DFT results

W (tungsten) [#229], ordered alloy with Ir on 1 of 16 W sites, neutral W15Ir supercell, space group Pm-3m, uniaxial tension along [100], transverse stresses relaxed | RPBE (remark: not checked against measurements; earlier instabilities weren't tested) | ideal tensile strength (ITS, first local maximum in true stress): 21.3 GPa | ε_eng at peak tensile stress: 12.5 % | relative change in ideal tensile strength (ITS) compared with the undoped material: -22.3 %
GaAs [F-43m], ordered alloy with Ge on 1 of 8 Ga sites, neutral Ga7GeAs8 cell of symmetry F-43m, in shear on (111) along [11-2], other stresses relaxed | r²SCAN | true shear stress τ at γ = 1.4%: 0.36 GPa | true shear stress τ at γ = 3.5%: 0.83 GPa | true shear stress τ at γ = 7%: 1.47 GPa | true shear stress τ at γ = 10.5%: 2.08 GPa | true shear stress τ at γ = 14%: 2.70 GPa | true shear stress τ at γ = 17.5%: 3.32 GPa
ZrSiO4 (zirconium silicate) [#141], P_{Si}–V_{Si}, lowest-energy configuration for each charge state | r²SCAN (remark: not checked against measurements) | relaxation volume of the defect with charge 0: 4.1 Å³
hydroxylated (101) face of α-cristobalite SiO2 with 4.9 OH nm⁻² present as single silanols, band of the bend of OH bonded to Si (the higher in wavenumber of 2 such; one mode per cell) at the reacting site after the step O-HfI3* + NH3 → O-HfI2(NH2)* + HI (earlier: HfI4 binds at O-H and loses I as HI), A_cell = 1.6 nm² | PBEsol (remark: such values missed their lab check in r2SCAN+rVV10; another conformer than in r2SCAN+rVV10; the product may have lower forms) | harmonic vibrational frequency: 1176 cm-1